DFT results

## Zn3Mg2S4Se in Cm
MACE-MPA-0 (machine-learned potential) results
volume: 22.1 A^3/atom

## AlCo8NbTi2 in Fmmm
DFT (r2SCAN) results
ΔH_mix relative to Ti3Co8Al (Pmmm) and Nb3Co8Al (Pmmm): 54.06 meV/atom

## SnTi2 in P63/mmc, Lu-on-Sn substitution, site fraction 1/12
MACE-MPA-0 (machine-learned potential) results
substitution energy E_sub: 2.27 eV

## Sn5Zn2MgO8 in Pmm2
GW (G₀W₀@r²SCAN) results
calculated bandgap: 1.89 eV

## TaHf2Se4Te2 in P3m1, neutral vacant Se site (site 2 of 4), 36 atoms/cell
SCAN+rVV10 results
mean density of states in a window of roughly ±0.4 eV centred on EF: 0.413 states/eV per atom

## Bi2AuCa in P4/nmm
r²SCAN+D3(BJ)-ATM results
mean density of states in a window of roughly ±0.4 eV centred on EF: 0.509 states/eV per atom

## EuGaGe in P63/mmc
DFT (r2SCAN) results
mean density of states in a window of roughly ±0.4 eV centred on EF: 1.700 states/eV per atom
spin polarization near the Fermi level: 85.11 %
largest on-site spin moment: 6.877 μ_B

## AgCdGaTe3 in Cm, Au substituting for Ag, 1 in 6
hybrid DFT (HSE06) results
calculated largest gap near EF: 0.598 eV
calculated energy gap between occupied and unoccupied states: 0.598 eV

## vysotskite (palladium(II) sulfide) in P42/m
r²SCAN+rVV10 results
calculated energy gap between occupied and unoccupied states: 0.171 eV

## Al4PAs3 in Pm, neutral P vacancy, 32-atom cell, from the pure elements
DFT (r2SCAN) results
defect formation enthalpy ΔHf: 4.74 eV

## Sn6InNi4 in I-42m
DFT (r2SCAN) results
cell length a: 6.767 Å
lattice constant c: 9.370 Å
volumetric mass density: 8.219 g/cm^3
average nearest-neighbour interatomic distance: 2.588 Å
shortest interatomic contact: 2.521 Å

## LuRa2SbO6 in Fm-3m, neutral O interstitial, 30 atoms/cell
hybrid DFT (HSE06) results
remark: doubtful
calculated largest gap near EF: 2.642 eV